DFT results

Calculations on chlorine on the bromine site (Cl_Br) (site 2 of 2) in Cs2TaSBr5 [I4mm] (on 1 of 20 sublattice sites) with CAM-B3LYP yield a calculated width of the largest electronic gap close to EF of 5.828 eV and a calculated E_gap (HOMO-LUMO) of 5.828 eV.